Relaxed structures from a DFT study of the As vacancy at the As core of the Frank partial of vacancy type in GaAs (F-43m)

They can include metastable forms and reference structures, such as a clean host or a free molecule. Learned potentials proposed many of the starting structures, and made any amorphous part.

The defect in the dipole's cell (As307Ga308, charge -2, net moment 1 μB), relaxed in r2SCAN:
615
Lattice="21.3215 -21.2769 -1.8854 20.0624 21.2769 1.9412 0 0 16.0337" pbc="T T T"
As 26.285 -8.58 0.049
Ga 28.538 -7.625 0.032
Ga 7.87 -6.597 0.048
As 28.518 -5.214 0.035
As 14.858 -4.908 0.046
Ga 24.017 -4.539 0.049
Ga 17.213 -4.339 0.036
As 7.92 -4.13 0.044
Ga 10.3 -3.617 -0.039
Ga 3.349 -2.953 0.035
As 24.121 -2.105 0.044
As 17.319 -1.929 0.022
Ga 29.561 -1.704 0.039
Ga 19.612 -1.175 0.036
Ga 26.383 -1.221 0.034
As 3.46 -0.469 0.033
As 19.089 -18.346 0.095
Ga 21.476 -17.583 0.101
As 21.563 -15.118 0.08
Ga 23.92 -14.337 0.078
Ga 16.934 -14.09 0.08
As 23.956 -11.873 0.063
As 16.992 -11.624 0.07
Ga 26.275 -11.038 0.057
Ga 19.34 -10.944 0.069
Ga 12.433 -10.38 0.067
As 19.38 -8.496 0.06
As 12.457 -7.933 0.063
Ga 21.701 -7.752 0.058
As 33.076 -7.522 0.066
Ga 14.816 -7.345 0.051
Ga 35.269 -6.304 0.076
As 21.719 -5.307 0.052
Ga 30.566 -3.894 0.05
As 35.279 -3.765 0.066
Ga 37.632 -2.868 0.068
As 37.699 -0.366 0.059
Ga 11.348 -6.918 2.033
As 25.159 -5.313 2.05
As 11.364 -4.457 2.028
Ga 27.42 -4.391 2.04
Ga 13.726 -3.931 2.01
As 4.519 -3.807 2.034
As 27.748 -1.959 2.04
As 13.772 -1.491 1.996
Ga 16.16 -1.065 1.972
As 34.061 -0.315 2.049
Ga 4.775 0.325 2.005
Ga 31.877 0.997 2.035
As 23.004 1.183 2.046
Ga 25.308 1.961 2.038
As 4.909 2.828 2.009
As 32.15 3.485 2.026
Ga 34.534 4.04 2.029
As 25.307 4.37 2.03
Ga 27.648 4.95 2.025
Ga 20.824 5.297 2.041
As 7.286 6.191 1.975
As 34.64 6.53 2.016
Ga 9.482 7.401 1.979
As 27.721 7.384 2.011
As 13.991 7.454 1.999
As 20.834 7.736 2.006
Ga 30.098 7.896 2.012
Ga 16.235 8.471 2.003
Ga 23.148 8.489 2.008
As 9.554 9.903 1.953
As 30.123 10.353 2.002
As 16.269 10.937 1.981
As 23.182 10.931 1.992
Ga 11.684 11.247 1.97
Ga 25.523 11.629 1.994
Ga 18.574 11.82 1.986
As 25.565 14.074 1.982
As 18.62 14.286 1.972
Ga 20.962 15.091 1.978
As 21.035 17.553 1.965
As 22.659 -18.407 2.112
Ga 17.926 -17.49 2.099
As 25.088 -15.142 2.091
As 18.048 -15.008 2.084
Ga 20.41 -14.277 2.086
Ga 27.425 -14.279 2.092
As 20.471 -11.813 2.072
As 27.456 -11.779 2.071
As 13.539 -11.307 2.071
Ga 22.807 -11.044 2.07
Ga 15.891 -10.688 2.07
Ga 29.684 -10.646 2.052
As 22.841 -8.585 2.06
As 15.92 -8.237 2.063
As 29.759 -8.179 2.052
Ga 25.15 -7.764 2.056
Ga 18.269 -7.608 2.061
As 8.985 -7.506 2.054
Ga 31.896 -6.821 2.062
As 18.3 -5.175 2.059
Ga 20.613 -4.448 2.053
As 31.895 -4.304 2.055
Ga 6.912 -3.076 2.051
Ga 34.055 -2.957 2.06
As 20.7 -2.013 2.056
Ga 23.005 -1.245 2.05
As 7.115 -0.555 2.058
Ga 38.947 0.447 2.059
As 16.175 1.32 2.108
Ga 18.455 2.082 2.056
Ga 7.295 3.647 2.052
As 11.969 3.566 2.085
As 18.542 4.507 2.056
Ga 13.953 5.014 2.066
As 10.6 -0.839 3.31
As 12.446 -7.878 4.038
Ga 14.801 -7.285 4.048
As 14.818 -4.838 4.039
As 8.03 -3.999 4.046
Ga 10.399 -3.228 4.003
Ga 3.37 -2.939 4.035
As 17.228 -1.873 4.043
Ga 29.562 -1.703 4.027
Ga 19.544 -1.165 4.046
As 3.512 -0.457 4.016
Ga 12.922 -0.198 4.039
Ga 1.17 0.393 4.01
As 30.538 0.503 4.044
Ga 35.356 0.51 4.043
As 26.414 1.154 4.049
Ga 21.853 2.02 4.039
As 35.606 3.048 4.037
Ga 3.727 3.656 4.012
As 28.738 4.135 4.046
As 21.924 4.455 4.045
Ga 31.123 4.5 4.042
Ga 17.302 5.198 4.045
As 10.704 6.674 3.952
As 31.205 6.961 4.021
Ga 33.568 7.508 4.022
As 24.272 7.638 4.009
As 17.378 7.666 4.004
Ga 12.787 8.079 3.999
Ga 26.61 8.309 3.994
Ga 19.676 8.533 4.006
As 12.865 10.57 3.974
As 26.648 10.745 3.991
As 19.724 10.994 3.99
Ga 29.021 11.309 4.002
Ga 15.088 11.695 3.98
Ga 22.055 11.791 3.993
As 15.135 14.193 3.966
As 22.119 14.252 3.981
Ga 24.478 14.999 3.988
Ga 17.45 15.1 3.971
As 17.496 17.577 3.959
Ga 19.868 18.391 3.967
As 19.964 20.871 3.96
As 19.092 -18.346 4.108
Ga 21.48 -17.586 4.117
As 21.562 -15.121 4.096
Ga 23.916 -14.34 4.098
Ga 16.933 -14.093 4.083
As 23.951 -11.874 4.08
As 16.992 -11.627 4.069
Ga 26.265 -11.033 4.077
Ga 19.34 -10.943 4.073
Ga 12.435 -10.334 4.06
As 26.281 -8.575 4.066
As 19.381 -8.495 4.062
Ga 21.703 -7.751 4.062
Ga 28.52 -7.594 4.054
As 33.075 -7.5 4.069
Ga 7.922 -6.491 4.052
Ga 35.271 -6.293 4.075
As 21.72 -5.307 4.055
As 28.509 -5.193 4.052
Ga 24.02 -4.542 4.054
Ga 17.179 -4.286 4.051
Ga 30.567 -3.892 4.058
As 35.28 -3.757 4.063
Ga 37.635 -2.864 4.073
As 24.123 -2.108 4.053
Ga 26.387 -1.228 4.052
As 37.703 -0.363 4.061
Ga 8.508 0.224 4.076
As 19.555 1.265 4.068
Ga 14.658 1.746 4.072
As 8.524 2.845 4.05
As 15.049 4.229 4.074
Ga 24.226 5.206 4.05
Ga 10.759 4.09 4.203
Ga 28.624 1.842 4.801
Ga 9.486 7.449 5.904
As 9.543 9.949 5.936
Ga 29.679 -10.632 6.047
As 15.913 -8.243 6.04
Ga 11.35 -6.899 6.025
As 18.291 -5.18 6.046
As 11.353 -4.447 6.007
Ga 13.704 -3.895 6.04
As 4.532 -3.796 6.035
Ga 6.921 -3.047 6.044
As 20.677 -2.023 6.046
Ga 22.985 -1.255 6.049
Ga 4.785 0.337 6.013
Ga 31.938 0.878 6.045
As 22.953 1.173 6.038
Ga 25.231 1.92 6.037
As 4.931 2.839 6.018
As 32.148 3.423 6.033
Ga 7.33 3.668 6.046
Ga 34.52 4.032 6.038
As 25.351 4.352 6.032
Ga 27.676 5.084 6.028
Ga 20.791 5.295 6.036
As 7.297 6.213 5.981
As 34.638 6.524 6.027
As 13.994 7.439 5.995
As 27.71 7.483 6.016
As 20.85 7.738 6.005
Ga 30.105 7.923 6.017
Ga 16.23 8.468 5.997
Ga 23.164 8.507 6.007
As 30.133 10.379 6.006
As 16.273 10.938 5.983
As 23.204 10.953 5.996
Ga 11.677 11.277 5.959
Ga 25.552 11.653 5.998
Ga 18.577 11.824 5.988
As 25.616 14.115 5.987
As 18.625 14.291 5.976
Ga 20.969 15.099 5.98
As 21.051 17.561 5.969
As 22.675 -18.407 6.126
Ga 17.921 -17.489 6.106
As 25.101 -15.144 6.107
As 18.043 -15.007 6.091
Ga 20.404 -14.275 6.094
Ga 27.445 -14.286 6.105
As 20.468 -11.812 6.079
As 27.46 -11.781 6.086
As 13.53 -11.285 6.069
Ga 22.803 -11.04 6.08
Ga 15.888 -10.691 6.062
As 22.84 -8.582 6.068
As 29.757 -8.167 6.059
Ga 25.148 -7.758 6.069
Ga 18.262 -7.611 6.058
As 8.987 -7.498 6.05
Ga 31.895 -6.808 6.069
As 25.16 -5.309 6.06
Ga 20.604 -4.455 6.054
Ga 27.421 -4.386 6.062
As 31.895 -4.291 6.066
Ga 34.071 -2.969 6.069
As 27.768 -1.956 6.054
As 13.765 -1.459 6.072
Ga 16.137 -1.048 6.094
As 7.104 -0.529 6.055
As 34.124 -0.344 6.056
Ga 38.955 0.447 6.066
As 16.076 1.348 6.101
Ga 18.386 2.09 6.067
As 18.494 4.515 6.059
Ga 13.877 4.986 6.069
As 11.992 3.45 6.212
Ga 28.625 1.844 7.272
As 10.379 -1.118 7.374
As 10.668 6.842 7.916
As 12.428 -7.872 8.049
Ga 14.803 -7.344 8.039
As 14.834 -4.917 8.007
As 7.938 -4.109 8.043
Ga 10.288 -3.44 8.022
Ga 3.378 -2.939 8.035
As 24.125 -2.107 8.048
Ga 26.388 -1.224 8.044
As 3.53 -0.456 8.032
Ga 1.183 0.392 8.026
As 30.535 0.506 8.042
As 19.594 1.249 8.031
As 26.417 1.158 8.029
Ga 21.881 2.018 8.047
As 35.604 3.045 8.043
Ga 3.752 3.652 8.022
As 28.739 4.14 8.013
As 21.926 4.455 8.03
Ga 31.125 4.502 8.02
Ga 24.227 5.208 8.012
As 31.205 6.964 8.019
Ga 33.564 7.524 8.023
As 24.27 7.642 8.016
As 17.444 7.76 7.999
Ga 12.805 8.142 7.972
Ga 26.609 8.312 8.033
Ga 19.734 8.581 8.003
As 12.869 10.615 7.965
As 26.647 10.749 8.012
As 19.752 11.031 7.992
Ga 29.018 11.319 8.003
Ga 15.099 11.719 7.978
Ga 22.077 11.813 7.996
As 15.139 14.214 7.969
As 22.133 14.269 7.984
Ga 24.489 15.013 7.984
Ga 17.458 15.112 7.975
As 17.503 17.587 7.965
Ga 19.88 18.397 7.97
As 19.986 20.877 7.962
As 19.087 -18.346 8.113
Ga 21.474 -17.584 8.118
As 21.558 -15.119 8.101
Ga 23.912 -14.336 8.101
Ga 16.931 -14.087 8.09
As 23.95 -11.871 8.087
As 16.989 -11.621 8.071
Ga 26.265 -11.028 8.085
Ga 19.337 -10.943 8.077
Ga 12.419 -10.333 8.068
As 26.282 -8.572 8.076
As 19.378 -8.495 8.062
Ga 21.699 -7.752 8.068
Ga 28.531 -7.607 8.076
As 33.073 -7.491 8.078
Ga 7.876 -6.569 8.052
Ga 35.273 -6.29 8.087
As 21.719 -5.308 8.056
As 28.514 -5.201 8.069
Ga 24.018 -4.54 8.061
Ga 17.188 -4.335 8.059
Ga 30.568 -3.893 8.075
As 35.281 -3.756 8.081
Ga 37.637 -2.864 8.081
As 17.267 -1.927 8.067
Ga 29.564 -1.703 8.063
Ga 19.572 -1.18 8.062
Ga 12.604 -0.629 8.142
As 37.703 -0.364 8.071
Ga 8.452 0.183 8.09
Ga 35.355 0.508 8.069
As 8.569 2.842 8.058
Ga 10.711 4.304 8.114
As 15.111 4.474 8.114
Ga 17.374 5.327 8.069
Ga 14.997 2.066 8.198
As 12.645 1.729 8.869
Ga 9.464 7.536 9.884
Ga 13.738 -4.125 10.041
Ga 6.889 -3.143 10.045
As 20.72 -2.026 10.05
As 13.763 -1.737 10.033
As 23.028 1.18 10.042
Ga 25.326 1.964 10.044
As 4.958 2.822 10.041
As 32.148 3.486 10.041
Ga 7.378 3.619 10.042
Ga 34.531 4.041 10.043
As 25.313 4.373 10.033
As 18.554 4.513 10.043
Ga 27.653 4.954 10.035
Ga 20.836 5.305 10.037
As 7.33 6.193 10
As 34.638 6.531 10.027
As 27.722 7.389 10.022
As 14.083 7.62 9.975
As 20.846 7.745 10.019
Ga 30.099 7.903 10.022
Ga 23.158 8.496 10.019
Ga 16.326 8.558 9.996
As 9.525 10.001 9.951
As 30.119 10.362 10.008
As 23.19 10.94 10.005
As 16.304 11.003 9.987
Ga 11.684 11.29 9.962
Ga 25.529 11.64 10.006
Ga 18.608 11.858 9.993
As 25.574 14.086 9.993
As 18.64 14.315 9.982
Ga 20.983 15.111 9.985
As 21.058 17.57 9.976
As 22.658 -18.41 10.126
Ga 17.919 -17.488 10.114
As 25.093 -15.146 10.105
As 18.041 -15.005 10.098
Ga 20.402 -14.275 10.1
Ga 27.435 -14.287 10.089
As 20.465 -11.812 10.085
As 27.457 -11.786 10.092
As 13.532 -11.303 10.065
Ga 22.8 -11.04 10.087
Ga 15.889 -10.701 10.073
Ga 29.688 -10.659 10.093
As 22.837 -8.582 10.075
As 15.919 -8.256 10.052
As 29.762 -8.189 10.089
Ga 25.145 -7.757 10.077
Ga 18.269 -7.629 10.068
As 8.961 -7.535 10.061
Ga 11.319 -6.939 10.064
Ga 31.899 -6.825 10.091
As 25.156 -5.308 10.068
As 18.31 -5.199 10.055
As 11.332 -4.48 10.061
Ga 20.619 -4.46 10.061
Ga 27.418 -4.386 10.071
As 31.896 -4.307 10.081
As 4.499 -3.825 10.052
Ga 34.056 -2.96 10.08
As 27.75 -1.955 10.061
Ga 23.02 -1.248 10.055
Ga 16.126 -1.114 10.069
As 7.103 -0.634 10.064
As 34.06 -0.317 10.064
Ga 4.782 0.316 10.056
Ga 38.951 0.446 10.069
Ga 31.876 0.998 10.052
As 16.307 1.278 10.067
Ga 18.559 2.083 10.056
Ga 13.989 5.222 10.135
As 11.57 4.714 10.58
As 12.817 1.442 11.339
As 10.832 6.822 11.767
As 12.452 -7.931 12.043
Ga 3.346 -2.958 12.047
As 17.305 -1.941 12.039
Ga 19.607 -1.185 12.049
As 3.466 -0.475 12.027
Ga 1.139 0.391 12.025
Ga 21.916 2.019 12.047
Ga 15.112 2.084 11.988
Ga 3.73 3.65 12.016
As 21.944 4.455 12.04
As 31.2 6.96 12.033
Ga 33.562 7.511 12.028
As 24.271 7.637 12.025
As 17.434 7.762 12.021
Ga 12.879 8.222 11.96
Ga 26.608 8.302 12.009
Ga 19.729 8.581 12.027
As 12.886 10.662 11.978
As 26.639 10.734 12.005
As 19.743 11.029 12.005
Ga 29.011 11.288 12.013
Ga 15.122 11.739 11.992
Ga 22.07 11.803 12.008
As 15.147 14.222 11.98
As 22.117 14.257 11.996
Ga 24.472 14.985 12
Ga 17.464 15.115 11.985
As 17.503 17.587 11.973
Ga 19.876 18.395 11.975
As 19.972 20.874 11.959
As 19.084 -18.346 12.121
Ga 21.47 -17.584 12.127
As 21.557 -15.118 12.108
Ga 23.912 -14.338 12.106
Ga 16.928 -14.094 12.1
As 23.948 -11.872 12.094
As 16.987 -11.628 12.085
Ga 19.336 -10.95 12.089
Ga 26.263 -11.032 12.091
Ga 12.432 -10.376 12.069
As 26.278 -8.574 12.083
As 19.379 -8.504 12.075
Ga 21.7 -7.755 12.078
Ga 28.525 -7.607 12.088
As 33.079 -7.519 12.094
Ga 14.822 -7.383 12.073
Ga 7.861 -6.613 12.069
Ga 35.274 -6.3 12.099
As 21.722 -5.311 12.069
As 28.51 -5.202 12.079
As 14.866 -4.96 12.054
Ga 24.019 -4.54 12.072
Ga 17.213 -4.353 12.064
As 7.904 -4.147 12.071
Ga 30.566 -3.897 12.083
As 35.281 -3.763 12.083
Ga 37.636 -2.866 12.09
As 24.131 -2.106 12.065
Ga 29.562 -1.705 12.05
Ga 26.39 -1.221 12.067
Ga 12.709 -0.859 12.056
As 37.7 -0.365 12.071
As 30.536 0.502 12.062
Ga 35.353 0.508 12.057
As 19.637 1.246 12.06
As 26.41 1.16 12.069
As 8.553 2.589 12.075
As 35.601 3.046 12.051
As 28.734 4.133 12.062
As 15.205 4.472 12.074
Ga 31.119 4.5 12.057
Ga 24.24 5.206 12.056
Ga 17.463 5.33 12.051
Ga 10.283 -3.639 12.157
Ga 8.223 0.081 12.159
Ga 11.059 2.93 12.172
As 10.352 -1.225 12.803
Ga 28.621 1.841 12.822
Ga 9.54 7.264 13.914
As 9.597 9.819 13.916
As 13.903 -1.635 14.023
Ga 16.252 -1.084 14.045
Ga 4.653 0.327 14.048
As 16.204 1.317 14.032
Ga 18.501 2.088 14.044
As 4.925 2.815 14.018
Ga 7.348 3.587 14.04
Ga 27.672 5.078 14.046
Ga 20.849 5.295 14.047
As 7.31 6.135 13.955
As 34.633 6.523 14.037
As 13.975 7.469 14
As 27.704 7.475 14.034
As 20.852 7.737 14.03
Ga 30.098 7.909 14.034
Ga 16.237 8.478 14.023
Ga 23.163 8.493 14.03
As 30.124 10.36 14.022
As 16.27 10.945 14.003
As 23.184 10.932 14.016
Ga 11.689 11.249 13.991
Ga 25.528 11.606 14.018
Ga 18.579 11.826 14.008
As 25.561 14.055 14.008
As 18.619 14.29 13.994
Ga 20.962 15.091 13.997
As 21.033 17.553 13.987
As 22.661 -18.409 14.131
Ga 17.919 -17.487 14.123
As 25.105 -15.146 14.105
As 18.041 -15.005 14.109
Ga 20.402 -14.275 14.111
Ga 27.458 -14.302 14.096
As 20.465 -11.811 14.098
As 27.471 -11.803 14.082
As 13.533 -11.306 14.086
Ga 22.8 -11.04 14.096
Ga 15.891 -10.711 14.095
Ga 29.73 -10.736 14.058
As 22.836 -8.582 14.086
As 15.925 -8.267 14.086
As 29.781 -8.243 14.066
Ga 25.144 -7.758 14.085
Ga 18.274 -7.634 14.081
As 8.97 -7.548 14.077
Ga 11.36 -7.074 14.072
Ga 31.897 -6.834 14.093
As 25.156 -5.307 14.079
As 18.314 -5.206 14.071
As 11.417 -4.653 14.072
Ga 20.621 -4.464 14.075
Ga 27.416 -4.382 14.078
As 31.899 -4.31 14.085
Ga 13.771 -4.062 14.054
As 4.468 -3.84 14.06
Ga 6.844 -3.161 14.081
Ga 34.071 -2.976 14.088
As 20.711 -2.031 14.063
As 27.76 -1.952 14.073
Ga 23.009 -1.254 14.067
As 6.92 -0.636 14.111
As 34.123 -0.347 14.073
Ga 38.938 0.446 14.082
Ga 31.937 0.877 14.062
As 22.957 1.173 14.073
Ga 25.232 1.922 14.066
As 32.144 3.423 14.05
Ga 34.516 4.032 14.052
As 25.346 4.352 14.051
As 18.568 4.517 14.056
Ga 14.04 5.024 14.112
As 12.058 3.481 14.364
Ga 28.622 1.843 15.296
As 10.367 -1.195 15.361
Ga 12.721 -0.676 15.927
Ga 8.297 0.191 16.025
Ga 1.135 0.392 16.047
Ga 3.737 3.653 16.024
As 28.734 4.139 16.035
Ga 31.121 4.499 16.04
Ga 24.227 5.2 16.041
As 10.668 6.736 15.991
As 31.203 6.959 16.039
Ga 33.565 7.509 16.04
As 24.263 7.631 16.04
As 17.434 7.771 16.03
Ga 12.804 8.084 16.022
Ga 19.727 8.584 16.028
As 12.864 10.569 16
As 26.634 10.725 16.034
As 19.74 11.027 16.015
Ga 29.006 11.276 16.029
Ga 15.091 11.696 16.007
Ga 22.065 11.798 16.019
As 15.134 14.195 15.993
As 22.106 14.249 16.006
Ga 24.458 14.971 16.008
Ga 17.451 15.1 15.998
As 17.493 17.577 15.985
Ga 19.866 18.39 15.99
As 19.961 20.871 15.977
As 30.536 0.503 16.06
Ga 35.353 0.508 16.086
As 26.413 1.16 16.058
As 19.573 1.254 16.078
As 12.778 1.793 16.061
Ga 21.867 2.018 16.082
Ga 15.185 2.105 16.088
As 8.501 2.816 16.08
As 35.602 3.046 16.059
As 15.261 4.496 16.113
As 21.927 4.453 16.066
Ga 17.495 5.35 16.07
Ga 26.602 8.293 16.056
Ga 10.636 4.244 16.206
